Calculated properties

1. Ti5FeRh6 in Immm: r2SCAN+SOC magneto-crystalline anisotropy energy density K_MCA 0.12 MJ/m³, E_MAE 0.12 meV per magnetic atom
2. orthorhombic Ca2Fe2O5 (dicalcium ferrite) in Pbam: r2SCAN+SOC magneto-crystalline anisotropy energy density K_MCA 0.35 MJ/m³, E_MAE 0.12 meV per magnetic atom
3. orthorhombic FeRh2Ti3 in Cmmm: r2SCAN+SOC magneto-crystalline anisotropy energy density K_MCA 0.10 MJ/m³, E_MAE 0.055 meV per magnetic atom
4. orthorhombic Co3Nb2Ru3 in Pmmm: r2SCAN+SOC magneto-crystalline anisotropy energy density K_MCA 0.034 MJ/m³, E_MAE 0.0077 meV per magnetic atom
5. CoRhSi in P4/nmm: r2SCAN+SOC magneto-crystalline anisotropy energy density K_MCA 0.41 MJ/m³, E_MAE 0.095 meV per magnetic atom
6. tetragonal AgMnZn4 in P4/mmm: r2SCAN+SOC magneto-crystalline anisotropy energy density K_MCA -0.42 MJ/m³, E_MAE -0.23 meV per magnetic atom
7. monoclinic GeMnO5Sn in C2/c: r2SCAN+SOC magneto-crystalline anisotropy energy density K_MCA 0.031 MJ/m³, E_MAE 0.019 meV per magnetic atom
8. Zr3MnCo7Ir in R3m: r2SCAN+SOC magneto-crystalline anisotropy energy density K_MCA -0.036 MJ/m³, E_MAE -0.0046 meV per magnetic atom
9. tetragonal Co2FeZn in P4/mmm: r2SCAN+SOC magneto-crystalline anisotropy energy density K_MCA -1.14 MJ/m³, E_MAE -0.11 meV per magnetic atom
10. tetragonal B2Co5Mn2Si in P4/mbm: r2SCAN+SOC magneto-crystalline anisotropy energy density K_MCA 0.66 MJ/m³, E_MAE 0.058 meV per magnetic atom, anisotropy field 1.5 T, magnetic hardness parameter √(K/(μ₀M_s²)) 0.80, upper limit of the energy product 259 kJ/m³
11. tetragonal Fe5Hf4V in P4/mmm: r2SCAN+SOC magneto-crystalline anisotropy energy density K_MCA -0.47 MJ/m³, E_MAE -0.088 meV per magnetic atom
12. orthorhombic CoFePtTa in Pmmm: r2SCAN+SOC magneto-crystalline anisotropy energy density K_MCA 0.42 MJ/m³, E_MAE 0.070 meV per magnetic atom, anisotropy field 2.5 T, magnetic hardness parameter √(K/(μ₀M_s²)) 1.72, upper limit of the energy product 35 kJ/m³
13. Sc3Co4Al in Pmmm: r2SCAN+SOC magneto-crystalline anisotropy energy density K_MCA 0.14 MJ/m³, E_MAE 0.024 meV per magnetic atom
14. orthorhombic Fe5RhTa6 in Immm: r2SCAN+SOC magneto-crystalline anisotropy energy density K_MCA 0.095 MJ/m³, E_MAE 0.021 meV per magnetic atom
15. tetragonal CoFe5Si2 in P-4m2: r2SCAN+SOC magneto-crystalline anisotropy energy density K_MCA -0.052 MJ/m³, E_MAE -0.0048 meV per magnetic atom
16. tetragonal Nb2SnTi in P4_2/mmc: r2SCAN+SOC magneto-crystalline anisotropy energy density K_MCA -0.16 MJ/m³, E_MAE -0.076 meV per magnetic atom
17. monoclinic As4FeNi in P2/m: r2SCAN+SOC magneto-crystalline anisotropy energy density K_MCA 0.084 MJ/m³, E_MAE 0.049 meV per magnetic atom
18. Ni6RuPt in P4/mmm: r2SCAN+SOC magneto-crystalline anisotropy energy density K_MCA 3.40 MJ/m³, E_MAE 0.29 meV per magnetic atom, anisotropy field 9.4 T, magnetic hardness parameter √(K/(μ₀M_s²)) 2.27, upper limit of the energy product 165 kJ/m³
19. rhombohedral Fe8HfMg3 in R3m: r2SCAN+SOC magneto-crystalline anisotropy energy density K_MCA 0.093 MJ/m³, E_MAE 0.012 meV per magnetic atom
20. Cr2ZrTe4 in C2/m: r2SCAN+SOC magneto-crystalline anisotropy energy density K_MCA 0.33 MJ/m³, anisotropy field 1.7 T
21. MoMnAs2 in Pmn21: r2SCAN+SOC magneto-crystalline anisotropy energy density K_MCA 1.01 MJ/m³, E_MAE 0.41 meV per magnetic atom, anisotropy field 4.6 T, magnetic hardness parameter √(K/(μ₀M_s²)) 2.04, upper limit of the energy product 61 kJ/m³
22. tetragonal NiPt8 in I4/mmm: r2SCAN+SOC magneto-crystalline anisotropy energy density K_MCA 2.55 MJ/m³, E_MAE 2.2 meV per magnetic atom
23. Co7Ni2Ir in C2/m: r2SCAN+SOC magneto-crystalline anisotropy energy density K_MCA 1.48 MJ/m³, E_MAE 0.12 meV per magnetic atom, anisotropy field 2.3 T, magnetic hardness parameter √(K/(μ₀M_s²)) 0.86, upper limit of the energy product 504 kJ/m³
24. orthorhombic Co3Ga2Y in Cmmm: r2SCAN+SOC magneto-crystalline anisotropy energy density K_MCA 0.33 MJ/m³, E_MAE 0.063 meV per magnetic atom